{"compound": "sodium thallium oxide NaTlO2", "space_group": "R-3m", "system": "conduction-band electrons", "method": "r²SCAN with spin–orbit coupling", "remark": "The undoped crystal's own electrons and holes change the coefficient by 10 μV/K or more up to 10¹⁸ per cm³ at 900 K, and the second set's often at heavier doping and lower temperature too. Those values hang on the gap, and on giving electrons and holes the same relaxation time. r2SCAN usually makes a gap too narrow. HSE06 gives these bands a gap of 1.80 eV", "900 K Seebeck coefficient when doped to 1e+18 carriers per cubic centimeter [μV K⁻¹]": -454, "900 K Seebeck coefficient when doped to 1e+19 carriers per cubic centimeter [μV K⁻¹]": -275, "900 K Seebeck coefficient when doped to 1e+20 carriers per cubic centimeter [μV K⁻¹]": -111}
{"compound": "Ge2TeSe", "space_group": "Pm", "system": "conduction-band electrons", "method": "r²SCAN with spin–orbit coupling", "remark": "The undoped crystal's own electrons and holes change the coefficient by 10 μV/K or more up to 10¹⁸ per cm³ at 300 K, up to 10¹⁹ at 600 K and up to 10²⁰ at 900 K, and the second set's often at heavier doping and lower temperature too. Those values, of which some even have their sign reversed, hang on the gap, and on giving electrons and holes the same relaxation time. r2SCAN usually makes a gap too narrow. HSE06 gives these bands a gap of 0.11 eV", "900 K Seebeck coefficient when doped to 1e+18 carriers per cubic centimeter [μV K⁻¹]": 47, "900 K Seebeck coefficient when doped to 1e+19 carriers per cubic centimeter [μV K⁻¹]": 6, "900 K Seebeck coefficient when doped to 1e+20 carriers per cubic centimeter [μV K⁻¹]": -159, "900 K Seebeck coefficient when doped to 1e+21 carriers per cubic centimeter [μV K⁻¹]": -106}
{"compound": "DyNiBi", "space_group": "F-43m", "system": "electrons", "method": "r²SCAN with spin–orbit coupling", "remark": "The undoped crystal's own electrons and holes change the coefficient by 10 μV/K or more up to 10¹⁸ per cm³ at 300 K, up to 10¹⁹ at 600 K and up to 10²⁰ at 900 K, and the second set's often at heavier doping and lower temperature too. Those values hang on the gap, and on giving electrons and holes the same relaxation time. In the DFT code and without spin-orbit coupling, HSE06 gives these bands a gap of 0.31 eV", "900 K Seebeck coefficient when doped to 1e+18 carriers per cubic centimeter [μV K⁻¹]": -21, "900 K Seebeck coefficient when doped to 1e+19 carriers per cubic centimeter [μV K⁻¹]": -56, "900 K Seebeck coefficient when doped to 1e+20 carriers per cubic centimeter [μV K⁻¹]": -242, "900 K Seebeck coefficient when doped to 1e+21 carriers per cubic centimeter [μV K⁻¹]": -144}
{"compound": "SrZrSi3O9", "space_group": "P-6c2", "system": "electrons", "method": "HSE06 with spin–orbit coupling", "900 K Seebeck coefficient when doped to 1e+18 carriers per cubic centimeter [μV K⁻¹]": -680, "900 K Seebeck coefficient when doped to 1e+19 carriers per cubic centimeter [μV K⁻¹]": -482, "900 K Seebeck coefficient when doped to 1e+20 carriers per cubic centimeter [μV K⁻¹]": -295, "900 K Seebeck coefficient when doped to 1e+21 carriers per cubic centimeter [μV K⁻¹]": -156}